compound & system & theory & remark & result \\
\hline
a-SiO2 slab with a surface OH concentration of 4.1 per nm² & reaction (O)2SiH(NMe2)* + H2O → (O)2SiH(OH)* + HNMe2 (co-reactant's ligand exchange; following O-H* + SiH(NMe2)3 → O-SiH(NMe2)2* + HNMe2 and then O-H* + O-SiH(NMe2)2* → (O)2SiH(NMe2)* + HNMe2; the grafted Si is bonded to two O of the surface), periodic cell with a 1.45 nm² cross section & r2SCAN+rVV10 & one patch of a glass that a learned potential made & highest occupied level of the slab (before the step, relative to vacuum) -5.88 eV; lowest unoccupied level of the slab (before the step, relative to vacuum) -1.58 eV; change in the cell's outward dipole (at the transition state, from the surface before the step) 0.31 e Å \\
Ge(111), with one H on each top Ge atom & etch step (*Ge)SiCl3 + H2O(g) → *GeH + SiCl3(OH)(g) (H2O breaking the last Si-Ge back bond), 1.25 nm² cell & r2SCAN+rVV10 & its k-points omit Γ, so the gap may be too wide & highest occupied level of the slab (before the step, relative to vacuum) -4.97 eV; lowest unoccupied level of the slab (before the step, relative to vacuum) -3.48 eV; highest occupied level of the slab (after the step, with any gaseous product gone, relative to vacuum) -4.69 eV \\
hydroxylated m-HfO2(001) surface with 7.6 nm⁻² of bridging OH & reaction O-H* + O-SiH3* → (O)2SiH2* + H2 (later ligand exchange; following O-H* + SiH3(NiPr2) → O-SiH3* + HNiPr2; the grafted Si is bonded to one O of the surface), periodic cell with a 1.06 nm² cross section & r2SCAN+rVV10 & may be largely strain & highest occupied level of the slab (after the step, with any gaseous product gone, relative to vacuum) -6.90 eV; lowest unoccupied level of the slab (after the step, with any gaseous product gone, relative to vacuum) -2.32 eV; change in the cell's outward dipole (after the step, with any gaseous product gone, from the surface before the step) 0.03 e Å \\
β-phase Si3N4 (0001) surface functionalized with NH2 at 6.0 groups/nm² and NH at 6.0 groups/nm² & etch step (*N)2(*NH)Si(CF3) + HF(g) + H2O(g) → (*N)2SiF(CF3) + *NH2 + H2O(g) (HF breaking the Si-N back bond (to *NH), with H2O as the proton's relay), periodic slab with a lateral area of 1.50 nm² & r2SCAN+rVV10 & - & highest occupied level of the slab (before the step, relative to vacuum) -4.63 eV; lowest unoccupied level of the slab (before the step, relative to vacuum) -0.63 eV \\
AlN(0001) covered with H & neutral Y atom on Al's site, H on 75% of the outermost-layer atoms, 1.00 nm² cell & r2SCAN+rVV10 & includes a rearrangement of the surface; its k-points omit Γ, so the gap may be too wide & highest occupied level of the slab (with Y in the third atomic layer, relative to vacuum) -7.91 eV; lowest unoccupied level of the slab (with Y in the third atomic layer, relative to vacuum) -4.09 eV; highest occupied level of the slab (with Y in the fifth atomic layer, relative to vacuum) -8.08 eV; lowest unoccupied level of the slab (with Y in the fifth atomic layer, relative to vacuum) -4.27 eV \\
hydroxylated α-Al2O3(1-102), with 4.1 terminal OH and 4.1 bridging OH per nm² & etch step *Al + *OH + HF(g) + HF(g) → *Al-F + HF(g) + H2O(g) (HF turning OH into H2O, with a second HF as the proton's relay), 1.22 nm² cell & r2SCAN+rVV10 & - & highest occupied level of the slab (before the step, relative to vacuum) -6.53 eV; lowest unoccupied level of the slab (before the step, relative to vacuum) -1.34 eV; highest occupied level of the slab (after the step, with any gaseous product gone, relative to vacuum) -6.78 eV; lowest unoccupied level of the slab (after the step, with any gaseous product gone, relative to vacuum) -1.58 eV \\
NH2/H-terminated AlN(10-10) (one NH2 per surface Al, one H per surface N) & etch step *NH + HI(g) → I (held as an anion, near the surface but with no covalent bond to it) + *NH-H (HI splitting its H-I bond), periodic slab with a lateral area of 0.93 nm² & r2SCAN+rVV10 & - & highest occupied level of the slab (before the step, relative to vacuum) -5.28 eV; lowest unoccupied level of the slab (before the step, relative to vacuum) -1.14 eV \\
(2×1)-reconstructed Si0.5Ge0.5(100) surface with each dimer atom terminated by one chlorine atom & etch step (*Ge)GeCl3 + *Si-Cl → *Ge-*Si + GeCl4(g), where the two that stay were already bonded before the step (GeCl4 leaving, with a neighbour's Cl; once the site has reacted with 2 HCl), Ge center with initial d(Ge–Cl) = 2.15, 2.15, 2.16 Å and d(Ge–Ge) = 2.49 Å, breaking the 2.49 Å bond, cell area 1.22 nm² & r2SCAN+rVV10 & includes the strain of a crowded layer; its k-points omit Γ, so the gap may be too wide; one random arrangement of the alloy & highest occupied level of the slab (before the step, relative to vacuum) -6.39 eV; lowest unoccupied level of the slab (before the step, relative to vacuum) -4.73 eV \\
bare wurtzite ZnO(10-10) & etch step (*Cl)2(*O)2(*OH)Zn → the surface without it + ZnCl2(g) (ZnCl2 leaving; once the site has reacted with 2 HCl), 1.34 nm² cell & r2SCAN+rVV10 & - & highest occupied level of the slab (before the step, relative to vacuum) -6.29 eV; lowest unoccupied level of the slab (before the step, relative to vacuum) -5.02 eV; highest occupied level of the slab (after the step, with any gaseous product gone, relative to vacuum) -5.61 eV; lowest unoccupied level of the slab (after the step, with any gaseous product gone, relative to vacuum) -4.39 eV \\
a-Si2N2O (1.7 NH2 nm⁻², 3.4 OH nm⁻², 3.4 NH nm⁻²) & etch step (*O)Si(OH)3 + H2O(g) → *OH + Si(OH)4(g) (H2O breaking the last Si-O back bond; once the site has reacted with 2 H2O), Si site with initial Si-O bond lengths of 1.62, 1.62, 1.63 and 1.63 Å, cleavage of the 1.62 Å bond, 1.18 nm² surface cell & r2SCAN+rVV10 & its edge-sharing tetrahedra may be unusually reactive; one patch of a glass that a learned potential made; one site of one small amorphous model; the surface is metastable, as it has a lower form & highest occupied level of the slab (after the step, with any gaseous product gone, relative to vacuum) -6.07 eV; lowest unoccupied level of the slab (after the step, with any gaseous product gone, relative to vacuum) -1.59 eV; change in the cell's outward dipole (after the step, with any gaseous product gone, from the surface before the step) -0.14 e Å \\
H/Si(100)-(2×1) with H-Si-Si-H dimers & etch step (*Si)2(*SiH)Si• + SF6(g) → (*Si)2(*SiH)SiF + SF5(g) (the dangling bond taking F from SF6), periodic slab with a lateral area of 1.18 nm² & r2SCAN+rVV10 & its k-points omit Γ, so the gap may be too wide & highest occupied level of the slab (before the step, relative to vacuum) -5.10 eV; lowest unoccupied level of the slab (before the step, relative to vacuum) -3.97 eV; highest occupied level of the slab (after the step, with any gaseous product gone, relative to vacuum) -5.44 eV \\
GaN(11-20), otherwise clean & reaction N2H4(g) + Cl* → N2H3* + HCl(g) (exchange with a surface group; the molecule's H atom bonds to the surface group's Cl atom, and the rest of the molecule stays on the surface) at a surface Ga atom, with H bonded to a neighboring N, cell area 1.14 nm² & r2SCAN+rVV10 & its k-points omit Γ, so the gap may be too wide & highest occupied level of the slab (before the step, relative to vacuum) -6.31 eV; lowest unoccupied level of the slab (before the step, relative to vacuum) -3.51 eV; highest occupied level of the slab (after the step, with any gaseous product gone, relative to vacuum) -5.23 eV; lowest unoccupied level of the slab (after the step, with any gaseous product gone, relative to vacuum) -2.38 eV \\
fluorinated monoclinic ZrO2(001), with 7.5 bridging F per nm² & etch step HF(g) → F (on 1 Zr) + H (on 1 O) (HF splitting its H-F bond, starting over Zr and O), periodic slab with a lateral area of 1.07 nm² & r2SCAN+rVV10 & - & highest occupied level of the slab (before the step, relative to vacuum) -8.13 eV; lowest unoccupied level of the slab (before the step, relative to vacuum) -3.71 eV; change in the cell's outward dipole (with the products adsorbed, from the surface before the step) -0.03 e Å \\
GaP(110), otherwise clean & reaction H* + H* → H2(g) (recombinative desorption) at two top atoms that face each other across a trough (Ga-H and P-H), periodic cell with a 1.25 nm² cross section & r2SCAN+rVV10 & its k-points omit Γ, so the gap may be too wide & highest occupied level of the slab (before the step, relative to vacuum) -5.67 eV; lowest unoccupied level of the slab (before the step, relative to vacuum) -3.88 eV; highest occupied level of the slab (after the step, with any gaseous product gone, relative to vacuum) -5.80 eV \\
bare β-Ga2O3(010) & etch step *OH + *OH → *O + H2O(g) (H2O forming from OH and a neighbouring OH; once the site has reacted with 2 HCl), 1.37 nm² cell & r2SCAN+rVV10 & the initial surface may have a lower form; the surface is metastable, as it has a lower form & highest occupied level of the slab (before the step, relative to vacuum) -6.16 eV; lowest unoccupied level of the slab (before the step, relative to vacuum) -4.30 eV \\
H-covered 4H-SiC(000-1) with one adatom bound to each topmost C & etch step (*Si)3CH + HCl(g) → (*Si)3CCl + H2(g) (HCl replacing H), periodic slab with a lateral area of 0.98 nm² & r2SCAN+rVV10 & on the hexagonally stacked one of this polytype's two terraces & highest occupied level of the slab (before the step, relative to vacuum) -4.09 eV; lowest unoccupied level of the slab (before the step, relative to vacuum) -1.16 eV; change in the cell's outward dipole (at the transition state, from the surface before the step) -1.04 e Å \\
clean a-InGaZnO4 slab & reaction ZnEt2 → ZnEt* + Et* (dissociative adsorption), periodic cell with a 1.16 nm² cross section & r2SCAN+rVV10 & one patch of a glass that a learned potential made & highest occupied level of the slab (before the step, relative to vacuum) -7.24 eV; lowest unoccupied level of the slab (before the step, relative to vacuum) -5.32 eV; change in the cell's outward dipole (with the products adsorbed, from the surface before the step) 0.30 e Å \\
bare AlN(11-20) & neutral Zn atom on Al's site, periodic cell with a 1.07 nm² cross section & r2SCAN+rVV10 & its k-points omit Γ, so the gap may be too wide & highest occupied level of the slab (with Zn in the fifth atomic layer, relative to vacuum) -6.10 eV; lowest unoccupied level of the slab (with Zn in the fifth atomic layer, relative to vacuum) -5.84 eV \\
fluorinated bixbyite Y2O3(111) at 9.3 F/nm² & etch step *YF3 + *O + HF(g) + HF(g) → *YF3-F + *O-H + HF(g) (HF splitting its H-F bond over YF3 and O, with a second HF as the proton's relay), periodic slab with a lateral area of 1.94 nm² & r2SCAN+rVV10 & one edge is a state of the slab's back; the surface has many forms, and lower ones may exist & highest occupied level of the slab (before the step, relative to vacuum) -5.62 eV; lowest unoccupied level of the slab (before the step, relative to vacuum) -2.05 eV; highest occupied level of the slab (after the step, with any gaseous product gone, relative to vacuum) -5.79 eV; lowest unoccupied level of the slab (after the step, with any gaseous product gone, relative to vacuum) -2.21 eV \\